Simulation summary

| Formula | Symmetry | System | Theory | Remark | Average electron effective mass [m0] |
|---|---|---|---|---|---|
| Sc3InO6 | Pc | - | PBEsol | - | 0.57 |
| ScInSi2O7 | C2 | - | r2SCAN | - | 0.53 |
| TiSiO4 | Cmmm | - | PBE | - | 0.83 |
| GeBi2Te4 | R3m | - | PBEsol | doubtful | 0.12 |
| GeSb2S2Te2 | R3m | sheet, 1 layer | r2SCAN+rVV10 | - | 0.16 |
| HfMoO5 | Cm | - | PBEsol | - | 1.04 |
| BaSnO2 | P2_1/c | - | PBE | - | 0.77 |
| In6Se5S | Cm | sheet, 1 layer | PBE+D3 | - | 0.19 |
| Sb2S3 | R-3m | - | r2SCAN+D4 | - | 0.22 |
| Al5Ga3P7Sb | Cm | - | PBE+D3(BJ) | - | 0.37 |
| Ba4ZrTiSn2O12 | I4/mmm | - | PBEsol | - | 0.31 |
| CsRb3Cl2Br2 | I4/mmm | - | PBE | - | 0.41 |
| Cs4SnTe3S | R3m | - | PBEsol | - | 1.44 |
| Al3InB2P2As4 | C2 | - | PBE+D3(BJ) | doubtful | 0.21 |
| Ba2ZrSnO6 | P4/mmm | - | r2SCAN | - | 0.40 |
| Ga3AlN4 | Cm | - | r2SCAN | - | 0.22 |
| BaSrTiZrO6 | Pmmm | - | PBEsol | - | 0.58 |
| La2YNbO7 | Ama2 | - | WC | doubtful | 1.70 |
| LaLuO3 | P3m1 | - | revPBE | doubtful | 1.34 |
| β-GaS | P6_3/mmc | nanosheet, 4 layers | PBE+D3(BJ) | - | 0.50 |
| NaLiCO3 | C2/m | - | PBEsol | - | 0.70 |
| HfZr2Se6 | R-3 | nanosheet, 1 layer | r2SCAN+D3(BJ) | - | 0.40 |
| SnGe2SiO8 | Imm2 | - | r2SCAN+D3(BJ) | - | 0.28 |
| Al2PAs | Pm | - | PBEsol | - | 0.31 |
| GeSiO4 | C2221 | - | r2SCAN | - | 0.51 |
| CuAgAl2Se4 | I-4 | - | PBEsol | - | 0.11 |
| HgGeSe2 | Pmn2_1 | - | PW91 | doubtful: the k-points may have missed a band edge, or a crossing of bands | 0.18 |
| Cs2SnBrCl2I3 | Cm | - | LDA | - | 0.35 |
| Sn4HfGe3N8 | Pm | - | mBJ | - | 0.47 |
| K2LiAs | Cmcm | - | LDA | - | 0.16 |
| Ti3Pt3Ge2Si | P3m1 | - | PBEsol | - | 0.54 |
| YInSc5N7 | Cm | - | PBEsol | - | 0.30 |